Simulation summary

α-Ga2O3 [R-3c], S on O's site by DFT-HSE06 (remark: a charge may not be stable; the host's gap may be too narrow) -> transition level above valence band (+5/+4) 1.44 eV, transition level below conduction band (+5/+4) 3.20 eV
monoclinic zirconia, defect pair of substitutional nitrogen on the oxygen site and substitutional tantalum on the zirconium site, most stable geometry for each charge state by DD-r2SCAN (remark: its two charges lie on unlike sites or axes; not checked against measurements) -> transition level above valence band (0/-1) 5.38 eV, pressure coefficient of the transition level's height above the valence band (0/-1) 26 meV/GPa, pressure coefficient of the transition level's depth below the conduction band (0/-1) -24 meV/GPa
ordered Mg0.5Zn0.5O [Pmc21, no. 26], ruthenium interstitial, alloy with ordered site occupancies by r2SCAN with HSE06 band edges (remark: a lower state may be missing; less sure for a partly filled d or f shell; an unsure finite-size correction; a charge may not be stable; the host's gap may be too narrow) -> transition level above valence band (+2/+1) 2.91 eV, transition level below conduction band (+2/+1) 0.96 eV
cubic diamond (carbon), interstitial carbon, spin-polarized, total moment 1 μB at charge state -1 and 0 μB at charge state -2, not the lowest-energy structure but a metastable one at charge state -2 by DD-r2SCAN (remark: one charge would lose its carrier to a band) -> transition level above valence band (-1/-2) 5.62 eV, transition level below conduction band (-1/-2) -0.04 eV
Al7BN8 [Cm, no. 8], substitutional silver on the aluminum site, ordered alloy, Wyckoff position 4b, coordinated by 4 N at an average distance of 1.90 Å by DD-RSH-CAM (remark: less sure for a partly filled d or f shell; a charge may not be stable; the carriers may be the host's own) -> transition level above valence band (-2/-4) 5.86 eV, transition level below conduction band (-2/-4) 0.03 eV
4H-silicon carbide, defect pair of substitutional sulfur on the carbon site and the nitrogen interstitial, h configuration on the C sublattice, M(q = 0) = 1 μ_B, M(q = -1) = 0 μ_B, with the q = -1 state metastable by DD-r2SCAN (remark: one charge is never the lowest (negative U)) -> transition level above valence band (0/-1) 3.33 eV, transition level below conduction band (0/-1) 0.17 eV
aluminum nitride, defect pair of substitutional magnesium on the aluminum site and substitutional zirconium on the aluminum site, most stable geometry for each charge state by DD-r2SCAN (remark: its two charges lie on unlike sites or axes; not checked against measurements) -> transition level above valence band (+1/0) 0.70 eV, pressure coefficient of the transition level's height above the valence band (+1/0) -7 meV/GPa, pressure coefficient of the transition level's depth below the conduction band (+1/0) 50 meV/GPa
an extra W atom in organosilicate glass (SiCOH) with one methyl group to each Si, mean over cells' lowest sites by DD-PBE0 on r2SCAN geometries (remark: not checked against measurements; the glass is a bond-switching model) -> transition level above valence band (+1/0) 4.82 eV